First-principles data

PtMgBaO<sub>3</sub> (#12) by DFT-HSE06 -> average nearest-neighbor distance at the 7-coordinate Mg site 2.404 Å
AlCuMo (#129) by DFT-HSE06 -> density of states within about 0.4 eV of the Fermi energy 0.268 states/eV per atom
Rb2TlCO3F (P21/m) by optB86b-vdW (remark: doubtful: it includes the strain energy of another functional's geometry) -> enthalpy of mixing ΔH<sub>mix</sub> from the P63/m end members Tl<sub>3</sub>CO<sub>3</sub>F and Rb<sub>3</sub>CO<sub>3</sub>F -13.37 meV/atom
PSeCl (#156) by DFT (LDA) -> frequency of the lowest Γ-point optical mode (negative values denote imaginary frequencies) 125.8 cm-1